Computed values

MACE-MPA-0 (machine-learned potential) predicts that GaAl4PAs4 (space group R3m) (remark: without LO-TO splitting) has a highest-frequency Γ mode without LO–TO splitting of 406 cm-1.
PET-OMat-S (machine-learned potential) predicts that Au6Sn5 (space group C2/c) (remark: without LO-TO splitting) has a highest-frequency Γ mode without LO–TO splitting of 146 cm-1.
PBEsol predicts that TiBi2RuO6 (space group R3) (remark: without LO-TO splitting) has a highest-frequency Γ mode without LO–TO splitting of 651 cm-1.
SevenNet-0 (machine-learned potential) predicts that Hf6NO (space group R-3) (remark: without LO-TO splitting) has a highest-frequency Γ mode without LO–TO splitting of 448 cm-1.
PBEsol predicts that CoPd2PtNi4 (space group P4/mmm) (remark: without LO-TO splitting) has a highest-frequency Γ mode without LO–TO splitting of 263 cm-1.
EAM (force field) gives Fe4Co3Pt2 (space group Imm2) (remark: without LO-TO splitting) a highest-frequency Γ mode without LO–TO splitting of 273 cm-1.
EAM (force field) predicts that B2 WMo (space group Pm-3m) (+2% biaxial strain in the (001) plane) (remark: without LO-TO splitting) has a highest-frequency Γ mode without LO–TO splitting of 188 cm-1.
PET-OMAD-S (machine-learned potential) gives K3BrI2 (space group Imm2) (remark: without LO-TO splitting) a highest-frequency Γ mode without LO–TO splitting of 121 cm-1.
HSE06 gives MgSc2Fe (space group P4/mmm) (remark: without LO-TO splitting) a highest-frequency Γ mode without LO–TO splitting of 295 cm-1.
PBEsol gives HfNiSi3 (space group P2/m) (remark: without LO-TO splitting) a highest-frequency Γ mode without LO–TO splitting of 526 cm-1.
PET-OMat-S (machine-learned potential) predicts that FeAl4 (space group I4/m) (remark: without LO-TO splitting) has a highest-frequency Γ mode without LO–TO splitting of 389 cm-1.
r²SCAN gives BeHg3S2Se2 (space group R3m) (remark: without LO-TO splitting) a highest-frequency Γ mode without LO–TO splitting of 595 cm-1.
MACE-MPA-0 (machine-learned potential) predicts that Ir3Pt4Cu (space group P4/mmm) (remark: without LO-TO splitting) has a highest-frequency Γ mode without LO–TO splitting of 201 cm-1.
SevenNet-l3i5 (machine-learned potential) predicts that Sr2ZnF6 (space group I4/mmm) (remark: without LO-TO splitting) has a highest-frequency Γ mode without LO–TO splitting of 454 cm-1.
HSE06 gives TiRuNi2Ge2 (space group P4mm) (remark: without LO-TO splitting) a highest-frequency Γ mode without LO–TO splitting of 327 cm-1.
PBEsol predicts that RbKHfCl6 (space group I-4) (remark: without LO-TO splitting) has a highest-frequency Γ mode without LO–TO splitting of 326 cm-1.
PET-OMat-S (machine-learned potential) gives In2ScPd3 (space group P4/mmm) (remark: without LO-TO splitting) a highest-frequency Γ mode without LO–TO splitting of 231 cm-1.
rVV10 gives C7H7NO3S (space group P-1) (at 2 GPa) (remark: without LO-TO splitting) a highest-frequency Γ mode without LO–TO splitting of 3179 cm-1.
r²SCAN predicts that InAlPAs (space group Pmm2) (remark: without LO-TO splitting) has a highest-frequency Γ mode without LO–TO splitting of 400 cm-1.
PBEsol gives Fe6O (space group P-31m) (remark: without LO-TO splitting) a highest-frequency Γ mode without LO–TO splitting of 462 cm-1.
MACE-MPA-0 (machine-learned potential) predicts that AgAu5In2 (space group Pmm2) (remark: without LO-TO splitting) has a highest-frequency Γ mode without LO–TO splitting of 130 cm-1.
r²SCAN gives Hg2PoTe (space group P4/mmm) (+2% strain applied along the [110] axis) (remark: without LO-TO splitting) a highest-frequency Γ mode without LO–TO splitting of 112 cm-1.
PET-OMat-S (machine-learned potential) gives V2CSb (space group P63/mmc) (remark: without LO-TO splitting) a highest-frequency Γ mode without LO–TO splitting of 622 cm-1.
PET-OMat-S (machine-learned potential) predicts that Mg4SnTe5 (space group Imm2) (remark: without LO-TO splitting) has a highest-frequency Γ mode without LO–TO splitting of 263 cm-1.